[r²SCAN] Ba2Pt4Zn3Ge (space group P-4m2): L* (CIELAB colour) = 78, a* = 6, yellowness (b*) = 6, metric chroma C*ab = 8
[r²SCAN] GaRuY3 (space group Fmmm): free-carrier plasma frequency = 2.91 eV, Fermi-surface rms average of vF = 3.97 ×10⁵ m/s, ρ·λ = 24.2 ×10⁻¹⁶ Ω m², smallest intraband plasma frequency = 2.72 eV, maximum plasma energy ħω_p = 3.00 eV, product of bulk resistivity and mean free path (ρ0λ) along the optimal axis = 22.7 ×10⁻¹⁶ Ω m²
[r²SCAN] MoTm2O6 (space group C2/c): hole eff. mass (c direction) = 0.75 m0
[r²SCAN+rVV10] FrBr2 (space group I4/mmm): average volume per atom = 44.4 Å³ per atom